ordered Zr0.5Ti0.5WSi4 (No. 21), v_Si⁰ (next to 9 Si, 1 Ti, 2 W and 2 Zr), simulation box of 24 atoms
functional: OFR2
DOS within ~0.4 eV of EF: 0.327 states/eV per atom

ordered Cd0.25Hg0.75S0.5Te0.25Se0.25 (No. 38)
functional: Stillinger-Weber (force field)
B0: 55 GPa

La2Au3AgAl4 (No. 115), v_Al⁰ (site 1 of 3), 30-atom cell, chemical potentials of the pure elements
functional: DFT-HSE06
remark: doubtful: it includes the strain energy of another functional's geometry
formation enthalpy: 2.19 eV

La2Pd4P3 (No. 5), v_P⁰ (6-fold site), 36-atom cell, chemical potentials of the pure elements
functional: DFT-HSE06
remark: doubtful: it includes the strain energy of another functional's geometry
formation enthalpy: 3.04 eV

In2Ga2STe5 (Cm), (010) surface, 8.3 Å film
functional: optPBE-vdW
VBM depth below vacuum: 5.54 eV

Au2Ag (No. 139), Pt_Ag, substitution level 1/9
functional: r²SCAN+SOC
remark: doubtful: it includes the strain energy of another functional's geometry
substitution energy: 0.05 eV

H8N2IBr (P4mm)
functional: rev-vdW-DF2
volume per atom: 12.4 Å³ per atom

V5Si (Cmmm), (010) surface, 18.3 Å film
functional: DFT-PBEsol
workfunction: 5.14 eV

Mg3Au2In3Ge (Cm)
functional: DFT-PBEsol
remark: doubtful: the cell and its end members may not have kept one structure
Mg3Au2Ge4–Mg3Au2In4 mixing energy (C2/m endmembers as reference): 8.644 meV atom⁻¹

Ti4Fe5Al (No. 123)
functional: DFT-PBEsol
volume per atom: 12.2 Å³ per atom

CdF2 (110) surface (No. 136), 18.1-Å-thick slab
functional: WC
electron affinity: 5.63 eV
experiment: CdF2 (fluorite, Fm-3m): electron affinity 4 eV (single crystal, photoemission yield)

Sr2CoWO6 (I4/m), (100) surface, 5.5 Å film
functional: DFT-r2SCAN
remark: not the ground state
electron affinity: 3.54 eV

La2Ti2SiO9 (No. 12)
functional: DFT-HSE06
remark: doubtful: it includes the strain energy of another functional's geometry
formation enthalpy: -3.44 eV/atom

Sc3NiC4 (100) surface (No. 71), 8.5-Å-thick slab
functional: DFT-HSE06
computed energy gap: 0.00 eV
experiment: bulk Sc3NiC4 (Immm): band gap 0 eV (a metal, no gap)

Na2CrO4 (100) surface (No. 121), 11.0-Å-thick slab
functional: DFT-PBEsol
computed energy gap: 2.68 eV

MnFe2Ni (No. 99)
functional: MEAM (force field)
elastic stiffness constant C44: 72.07 GPa
νH: 0.358
aggregate compressional wave velocity VP: 5.429 km/s
vt (polycrystal): 2.555 km/s
Debye temperature ΘD from the average sound velocity: 376.5 K

Ca2TeO5 (No. 15), v_Te⁰, 32-atom cell, chemical potentials of the pure elements
functional: DFT-r2SCAN
remark: doubtful
formation enthalpy: 9.64 eV

AuCu3Sn2Bi2 (No. 156), Sn_Au⁰, simulation box of 32 atoms
functional: DFT-PBEsol
DOS within ~0.4 eV of EF: 0.381 states/eV per atom

Sc3Pd2In3 (P-62m)
functional: DFT-r2SCAN
DOS within ~0.4 eV of EF: 0.546 states/eV per atom

HfPtSi (No. 62), Bi_Si, substitution level 1/8
functional: MS1
remark: doubtful: it includes the strain energy of another functional's geometry
substitution energy: 3.14 eV

Ca4LaY3Te8 (R-3m), S substituting for Te (next to 3 Ca, 1 La and 2 Y), 1 in 16
functional: BEEF-vdW
DOS within ~0.4 eV of EF: 0.496 states/eV per atom

Sr3TiFe2O9 (No. 164), v_Sr⁰ (site 1 of 2), simulation box of 45 atoms
functional: r²SCAN+rVV10
DOS within ~0.4 eV of EF: 0.192 states/eV per atom
spin polarization near the Fermi level: 25.96 %
total magnetic moment per cell: 22.02 Bohr magnetons
maximum local spin moment: 3.090 Bohr magnetons

Ti4CO5 (No. 2)
functional: DFT-r2SCAN
a: 2.986 Å
lattice constant b: 5.948 Å
unit-cell edge length c: 6.498 Å

Co5Se8 (No. 119), v_Se⁰ (3-fold site), supercell of 26 atoms, under cobalt-rich conditions
functional: DFT-HSE06
remark: doubtful: it includes the strain energy of another functional's geometry
formation enthalpy: 1.60 eV